We ran r2SCAN on Ge3Ni8Si [#44] and found that its density of states within about 0.4 eV of the Fermi level is 0.533 states/eV per atom.

We ran optPBE-vdW on a neutral missing tin atom in Ir2Mg3RhSn3 [#189] (relative to the pure elements, supercell of 27 atoms) (remark: doubtful) and found that its formation energy is 1.9 eV.

We ran SevenNet-l3i5 (machine-learned potential) on Mn substituting for V (site 1 of 5) in V11Ru [C2/m] (1 in 22) and found that its substitution energy is -0.2 eV.

When a nitrogen substitutional on oxygen (next to 4 La) in La2Mo2O7 [#141] (sublattice concentration 1/28) is calculated with r2SCAN, the lattice constant a is 7.491 Å, the lattice constant c is 10.60 Å, the mean distance from the doped site to its 4 nearest neighbours is 2.261 Å and the change in volume per atom is 0.067 %.

When the (110) surface of AuAgCu2 [Pmmm] (8.8 Å film) is calculated with HSE06, the work function is 4.8 eV.

When AgBa4Ca [#123] is calculated with HISS, the density of states within about 0.2 eV of the Fermi level is 1.027 states/eV per atom.

When Al substituting for Zn in ZnAs2 [P43212] (1 in 16) is calculated with LDA (remark: doubtful: it includes the strain energy of another functional's geometry), the substitution energy is 0.2 eV.

When a (110) slab of AlO4W [#12] (d_slab = 14.5 Å) is calculated with r2SCAN+rVV10, the electron affinity is 4.5 eV.

When B4Co4TaY [#123] is calculated with r2SCAN, the lattice constant a is 3.448 Å and the lattice constant c is 8.890 Å.

We ran r2SCAN-L on a zinc substitutional on copper in CuPSe [#62] (sublattice concentration 1/8) and found that its density of states within about 0.4 eV of the Fermi level is 0.198 states/eV per atom.

We ran PBEsol on a cadmium substitutional on gold in AuGa3Ge2La3 [#157] (sublattice concentration 1/6) and found that its substitution energy is 1.0 eV.

When a (010) slab of MgMnZn6 [#38] (d_slab = 8.3 Å) is calculated with PBEsol, the density of states within about 0.2 eV of the Fermi level is 0.551 states/eV per atom, the spin polarisation near the Fermi level is -13.09 % and the largest spin moment on one atom is 2.665 μB.

We ran HSEsol on Au3CuLa2 [#25] and found that its density of states within about 0.4 eV of the Fermi level is 0.566 states/eV per atom.

When a nickel substitutional on palladium (4-fold site) in Pd3Te4 [#141] (sublattice concentration 1/12) is calculated with AM05 (remark: doubtful: it includes the strain energy of another functional's geometry), the substitution energy is 0.4 eV.

When Pd4Sb4Zr3 [#121] is calculated with PBEsol+DMFT, the theoretical band gap is 0.6 eV.

When a (100) slab of PdRh2Sn [#139] (d_slab = 6.1 Å) is calculated with PBEsol, the surface energy is 1.8 J/m².

When the (11-20) surface of LiSnBr3 [R3c] (14.4 Å film) is calculated with rev-vdW-DF2, the ionization energy is 6.6 eV.

We ran PBEsol on a neutral missing cesium atom (next to 1 As) in AsCs4I [#166] (relative to the pure elements, supercell of 24 atoms) and found that its formation energy is 0.9 eV.

We ran r2SCAN+D3(BJ)-ATM on a neutral Rh vacancy in SrMg2Rh2 [I4/mmm] (25-atom cell) and found that its density of states within about 0.4 eV of the Fermi level is 0.408 states/eV per atom.

We ran HSE06 on a (010) slab of S2SnSr [#8] (d_slab = 8.8 Å) and found that its electron affinity is 2.4 eV.

When AgAl7Ca2 [#115] is calculated with r2SCAN+SOC, the density of states within about 0.4 eV of the Fermi level is 0.235 states/eV per atom.

We ran LDA on a (10-11) slab of Ga2LaSi2 [#164] (d_slab = 13.0 Å) and found that its work function is 3.9 eV.

When a boron substitutional on carbon in CClO2Pb [#12] (sublattice concentration 1/8) is calculated with r2SCAN, the substitution energy is -0.7 eV.

We ran LDA on a (010) slab of Ge4Mo2Si2W [#42] (d_slab = 12.1 Å) and found that its density of states within about 0.2 eV of the Fermi level is 0.603 states/eV per atom.

When TiAuZn2 [Fm-3m] is calculated with PET-OMAD-S (machine-learned potential), the bulk modulus is 134 GPa.

We ran HSE06 on HgMg2Sn3Te8Zn2 [#5] and found that its theoretical band gap is 0.8 eV.

We ran AM05 on a neutral missing yttrium atom in La3ScSe8Y3 [#166] (30-site supercell) and found that its density of states within about 0.4 eV of the Fermi level is 0.429 states/eV per atom.

When a (110) slab of Ca5Mg4Y [#123] (d_slab = 5.5 Å) is calculated with HSE06, the theoretical band gap is 0.0 eV.

We ran SG4 on a neutral cerium antisite on the nickel site in CeNi2Si2 [#139] (25-site supercell) (remark: doubtful: the result may have an error that comes from the set-up or the analysis) and found that its density of states within about 0.4 eV of the Fermi level is 1.315 states/eV per atom.

When the (100) surface of Ba2CdP2 [Cmc21] (8.9 Å film) is calculated with GAM, the ionization energy is 3.3 eV.

When the (11-20) surface of Cr4AlGeC2 [P-6m2] (4.3 Å film) is calculated with r2SCAN, the mean distance to the nearest neighbour is 2.088 Å, the distance between the film's outermost nuclei is 2.956 Å and the shortest distance between two atoms is 1.918 Å.

We ran SevenNet-l3i5 (machine-learned potential) on lead pyrotantalate [#12] and found that its volume is 19 Å³ per atom.